First-principles data

crystal  space group  system  method  remark  result
Ga2 Ir1 Nb5  I4/mmm, #139  -  MACE-MPA-0 (machine-learned potential)  -  lowest ω_opt(Γ) (< 0 if imaginary) 44.45 cm⁻¹
CaAuGe2  Cmcm  -  LDA  doubtful: it includes the strain energy of another functional's geometry  formation energy from the elements -0.51 eV/atom
Fe1 Ru2 Ti3  P4/mmm, #123  at 12 GPa  PBEsol  -  average volume per atom 13.0 Å³ per atom
Rb1 S2 Yb1  P6_3/mmc, #194  -  MS2  4f levels left out  directional harmonic mean hole mass ⟨1/mh*⟩⁻¹ 0.656 m₀
C17H10FN3O2  P-1  at 1.5 GPa  r²SCAN+D3(BJ)  -  lowest ω_opt(Γ) (< 0 if imaginary) 38.68 cm⁻¹
Ga2 In1 P4 Ti1  P-42m, #111  -  HLE17  doubtful: so small a gap may close between the k-points  calculated band gap 0.06 eV
Mn1 Na1 O5 P1  P-1, #2  -  mBJ  -  maximum atom-resolved spin moment 2.395 μB
Hg1 Se1 Te1 Zn1  P3m1, #156  -  HSE06  -  calculated band gap 0.18 eV